First-principles data

Within transition-state theory on rev-vdW-DF2//r2SCAN+rVV10 (no better than guessing on published processes), the initial uptake of HfCl4 after the inhibitor diethyl sulfide (100 Pa; a layer with a one-molecule gap in each cell wherever it stays) on bare Cu(111) versus amorphous SiO2 with 4.1 OH per nm² (precursor at 10 Pa) (remark: this method missed its lab check on sticking probabilities; first steps on ideal surfaces, not a film's selectivity; one patch of a glass that a learned potential made; the limits are for a further step that takes 1 s or no time; the slab has a lower form; this approach missed its lab check on selectivity; uptake on Cu(111) is rough) is found to have a lower bound on log10(r_uptake on Cu(111) / r_uptake on SiO2) at 150 °C of -8.7, a lower bound on log10(r_uptake on Cu(111) / r_uptake on SiO2) at 250 °C of -9.8, a lower bound on log10(r_uptake on Cu(111) / r_uptake on SiO2) at 350 °C of -10.1, an upper bound on log10 of the uptake-rate ratio, Cu(111) to SiO2, at 150 °C of 0.1, an upper bound on log10 of the uptake-rate ratio, Cu(111) to SiO2, at 250 °C of 0.4 and an upper bound on log10 of the uptake-rate ratio, Cu(111) to SiO2, at 350 °C of 0.9.